Calculated properties

formula  symmetry  case  theory  cell volume per atom [Å³/atom]
orthorhombic Ag₂Au  Cmcm  -  HSE06  17.7
orthorhombic InGa₂P₃  Cmc2₁  +1.2% biaxial strain in the (100) plane  GFN1-xTB (tight binding)  23.8
Pb3CdSTe3  R3m  -  PET-OMAD-S (machine-learned potential)  29.7
Ba2LaSbO6  R-3  -  PBEsol  15.9